In<sub>2</sub>Au<sub>7</sub>MnSb<sub>2</sub> (I4/mmm, No. 139), Sb<sub>In</sub> (q = 0) center, 24-atom host supercell
functional: DFT (PBEsol)
remark: not the ground state
electronic density of states near the Fermi level (within about 0.4 eV): 0.449 states/eV per atom
DOS spin polarization near E<sub>F</sub>: -15.58 %
M<sub>tot</sub> per cell: 8.954 Bohr magnetons
maximum local spin moment: 4.182 Bohr magnetons

Ca6AlFeO2 (Fm-3m)
functional: r2SCAN meta-GGA
mass density: 2.631 g/cm3
mean NN distance: 2.611 Å
unit-cell edge length a: 9.645 Å
average distance between Al and its 12 nearest neighbours: 3.410 Å
average distance between Fe and its 12 nearest neighbours: 3.410 Å

Al<sub>2</sub>GaP<sub>2</sub>Sb (Cm, No. 8)
functional: r2SCAN meta-GGA
remark: doubtful
conduction-band effective mass: 0.36 mₑ

SrPtTeO6 (P312), (11-20) surface, 7.9 Å film
functional: HISS
conduction band minimum below the vacuum level: 4.63 eV